{"formula": "hexagonal La2O3", "sg": "No. 164", "case": "(V_O + Sr_La) complex, most stable geometry for each charge state", "xc": "DFT (r2SCAN)", "remark": "not checked against measurements", "relaxation volume in charge state 0 [Å³]": 5.0}
{"formula": "HfZrO4", "sg": "Pc", "case": "W on Hf's site next to a vacancy of O, an ordered alloy, in its lowest form at each charge", "xc": "DFT (r2SCAN)", "remark": "not checked against measurements", "defect relaxation volume in charge state +3 at E_F = E_VBM [Å³]": -1.8, "defect relaxation volume in charge state +3 at E_F = E_CBM [Å³]": 4.4}
{"formula": "NiSi", "sg": "No. 62", "case": "O bound to the Si vacancy, 1 Si and 3 Ni around the oxygen atom", "xc": "DFT (r2SCAN)", "remark": "rough, from a coarse k-mesh", "relaxation volume ΔV_rel [Å³]": 1.8}
{"formula": "anatase (TiO2)", "case": "Br_i center, in the lowest-energy configuration along its migration path", "xc": "DFT (r2SCAN)", "remark": "not checked against measurements", "defect relaxation volume in charge state -1 at E_F = E_VBM [Å³]": 20.7, "defect relaxation volume in charge state -1 at E_F = E_CBM [Å³]": 21.3}
{"formula": "AlN", "case": "(Mg_Al + Ca_Al) complex, most stable geometry for each charge state", "xc": "hybrid DFT (HSE06)", "remark": "not checked against measurements", "defect relaxation volume in charge state -1 at E_F = E_VBM [Å³]": 16.8, "defect relaxation volume in charge state -1 at E_F = E_CBM [Å³]": 9.8, "sensitivity of the defect formation energy to biaxial tensile strain in the (001) plane, charge state -1, electron chemical potential at the VBM [meV/%]": -516, "rate of change of the formation energy with uniaxial-stress tensile strain along [100], q = -1, Fermi energy at the valence band edge, lowest value over orientations [meV/%]": -184, "max. dE_f/dε over orientations (uniaxial stress ∥ [100], tensile ε > 0, q = -1, E_F = E_VBM) [meV/%]": -183}
{"formula": "TiC", "sg": "No. 225", "case": "diffusion of interstitial He, at the rate-limiting saddle point for three-dimensional migration, He adjacent to 2 Ti and 2 C, while at equilibrium He replaces one C and pushes it off its site", "xc": "DFT (r2SCAN)", "remark": "rough, from a coarse k-mesh", "relaxation volume ΔV_rel [Å³]": 6.8}
{"formula": "α-quartz SiO2", "sg": "No. 154", "case": "(Sn_Si + S_O) complex, most stable geometry for each charge state", "xc": "DD-r2SCAN", "remark": "not checked against measurements", "defect relaxation volume in charge state -1 at E_F = E_VBM [Å³]": 52.1, "defect relaxation volume in charge state -1 at E_F = E_CBM [Å³]": 31.5}
{"formula": "ferroelectric orthorhombic HfO2", "case": "(H_i + Sr_Hf) complex, most stable geometry for each charge state", "xc": "DFT (r2SCAN)", "remark": "not checked against measurements", "defect relaxation volume in charge state -3 at E_F = E_VBM [Å³]": 17.6, "defect relaxation volume in charge state -3 at E_F = E_CBM [Å³]": 12.2, "sensitivity of the defect formation energy to biaxial tensile strain in the (001) plane, charge state -3, electron chemical potential at the VBM [meV/%]": -222, "first derivative of the defect formation energy with respect to tensile strain, [100] uniaxial stress, q = -3, Fermi level pinned at the top of the valence band [meV/%]": -24}
{"formula": "sphalerite (ZnS)", "case": "(V_S + Al_Zn) complex, most stable geometry for each charge state", "xc": "DFT (r2SCAN)", "remark": "the pair may not be bound; not checked against measurements", "defect relaxation volume in charge state +3 at E_F = E_VBM [Å³]": 29.6, "defect relaxation volume in charge state +3 at E_F = E_CBM [Å³]": 57.7, "sensitivity of the defect formation energy to biaxial tensile strain in the (001) plane, charge state +3, electron chemical potential at the VBM [meV/%]": -117, "rate of change of the formation energy with uniaxial-stress tensile strain along [110], q = +3, Fermi energy at the valence band edge, lowest value over orientations [meV/%]": -66, "max. dE_f/dε over orientations (uniaxial stress ∥ [110], tensile ε > 0, q = +3, E_F = E_VBM) [meV/%]": -55}
{"formula": "ZrSiO4", "sg": "I41/amd", "case": "C on O's site next to a vacancy of O, in the lowest form on its migration path", "xc": "DFT (r2SCAN)", "remark": "not checked against measurements", "defect relaxation volume in charge state -2 at E_F = E_VBM [Å³]": 5.8, "defect relaxation volume in charge state -2 at E_F = E_CBM [Å³]": -3.1}
{"formula": "zinc-blende CdTe", "sg": "F-43m", "case": "As on Te's site next to interstitial H, in its lowest form at each charge", "xc": "hybrid DFT (HSE06)", "remark": "not checked against measurements", "relaxation volume in charge state 0 [Å³]": 2.0, "rate of change of formation energy with (001) in-plane biaxial tensile strain at charge 0 [meV/%]": -4, "strain derivative of the defect formation energy for uniaxial stress along [110] (tensile strain positive), charge state 0, minimum over defect orientations [meV/%]": -5, "strain sensitivity of the defect formation energy under [110] uniaxial tensile stress, signed maximum over orientations (q = 0) [meV/%]": 2}
{"formula": "corundum (Al2O3)", "case": "(N_O + Hf_Al) complex, most stable geometry for each charge state", "xc": "hybrid DFT (HSE06)", "remark": "not checked against measurements", "defect relaxation volume in charge state -1 at E_F = E_VBM [Å³]": 14.5, "defect relaxation volume in charge state -1 at E_F = E_CBM [Å³]": 6.3}